Calculated properties

Calculations on NiRh3Ir in P-1 with r2SCAN yield a mean atoms-in-molecules (AIM) charge on Ni of 0.24 e, a mean atoms-in-molecules (AIM) charge on Rh of -0.02 e and a mean atoms-in-molecules (AIM) charge on Ir of -0.19 e.

Calculations on RhFeBaAs2 in I-4m2, #119 with r2SCAN yield a mean atoms-in-molecules (AIM) charge on Ba of 1.32 e, a mean atoms-in-molecules (AIM) charge on Fe of 0.58 e, a mean atoms-in-molecules (AIM) charge on Rh of -0.40 e and a mean atoms-in-molecules (AIM) charge on As of -0.75 e.